DFT results

[RPBE on r²SCAN geometries] Ta₂AlC (P6₃/mmc), Al diffusion via vacancies, diffusion of the material's own atoms (remark: the same calculation in r2SCAN missed its lab check; diffusion in real samples may be far faster): activation energy for diffusion including the vacancy formation energy relative to bulk aluminum = 3.35 eV
[HSE06 (relaxed in HSE06)] Cl on O's site in amorphous InGaZnO4, at an O site originally bonded to Zn at 1.97 Å, In at 2.06 Å, In at 2.20 Å, In at 2.21 Å, Fermi level at the conduction band minimum, against ½Cl2 and ½O2 (remark: a learned potential made the glass; not checked against measurements; one site in one model): defect formation energy E^f[X^q] for q = +1 = 2.07 eV, defect formation energy E^f[X^q] for q = -1 = 2.82 eV
[LAK] Nb3Al2N (P4132), r2SCAN structure: ρ₀ × λ, isotropic constant electron mean free path = 40.4 ×10⁻¹⁶ Ω m²
[r²SCAN on r²SCAN+rVV10 geometries] bare NiAl (110) substrate, C atom (bonded to 3 H and N; one of 4 alike) of intact adsorbed SiH2(NMe2)2, at a coverage of 1.08/nm²: initial-state Bader charge of C (no core hole) = 0.34 e, initial-state C 1s CLS range over like atoms (max − min) = 0.18 eV
[r²SCAN on r²SCAN+rVV10 geometries] a-Ga₂O₃, reaction Ga-O + H2O → Ga-OH + H-O of one molecule with one Ga-O bond, one bond chosen for a low-lying TS, d(Ga–O) = 1.89 Å, ∠Ga–O–Ga = 103° and 118° from this bond, 5 O on the attacked Ga, 3 Ga on the leaving O (remark: not checked against measurements; a learned potential made the glass; other bonds change too; the search is unsure in glasses with a metal): encounter complex energy relative to the infinitely separated molecule and glass = -0.39 eV
[r²SCAN-D4//ωB97X-D3(BJ)] gaseous IrMeCl2⁺, quartet, cation of: dichloro(methyl)iridium (remark: a ground state's spin is unsure): ΔE_el(quartet → doublet) = 0.06 eV
[ωB97M-V//ωB97X-D3(BJ)] the gas-phase dissociative electron attachment e⁻ + MoCp2(OH) → MoCp2 + OH⁻ (remark: not checked against measurements): 0 K thermochemical threshold energy = 1.43 eV
[transition-state theory on PBEsol with r²SCAN+rVV10's prefactor] single Cu adatom on monolayer h-BN (remark: the same calculation in r2SCAN+rVV10 missed its lab check on barriers): rate constant k_hop(25 °C) per path, easiest direction = 1.4e+10 s⁻¹, rate constant k_hop(100 °C) per path, easiest direction = 3.8e+10 s⁻¹